Computed values

According to rev-vdW-DF2, SiH4 adsorbed on Rh(111) with an Cl precoverage of 4.0 nm⁻² (simulation cell of 1.01 nm² in the surface plane) (remark: an adsorbed state may be short-lived; it may split as it lands) has a d_min(H–Rh), adsorbate H to surface Rh of 1.82 Å and a d_max(Si-H) within the adsorbate of 1.53 Å.